Computed values

| crystal | case | theory | remark | log₁₀ rate constant (s⁻¹) at 200 °C | log₁₀ rate constant (s⁻¹) at 300 °C | log₁₀ rate constant (s⁻¹) at 400 °C |
|---|---|---|---|---|---|---|
| inward diffusion of N at the Al-terminated NiAl(100) surface | 1.5 N atoms/nm², from its most stable site on the surface to that up to 2.15 Å deep | rev-vdW-DF2 + harmonic transition-state theory | not checked against measurements | -10.4 | -6.4 | -3.5 |
| outward diffusion of F at the Cu(100) surface | the most weakly bound atom of an adsorbed layer of 5.1 F atoms/nm² (3 per cell), with the others left on the surface, from its most stable site 2.15 to 4.3 Å deep to that on the surface | r2SCAN+rVV10 + harmonic transition-state theory on rescaled rev-vdW-DF2 geometries and vibrations | not checked against measurements; metastable, as a structure with another adatom moved lies lower; a lower route may have been missed; a lower minimum on the inner side makes the barrier from there higher; the saddle leads to a state with another adatom moved | 10.3 | 10.7 | 11.0 |
| outward N diffusion at NbSi2(10-12) (Si-terminated) | nitrogen overlayer of 4.9 atoms/nm² (5 per cell), most loosely bound atom migrating from its most stable interstitial site in the top 2.15 Å to its most stable adsorption site, others left adsorbed | r2SCAN+rVV10 + harmonic transition-state theory on rescaled rev-vdW-DF2 geometries and vibrations | not checked against measurements | 5.7 | 7.0 | 7.9 |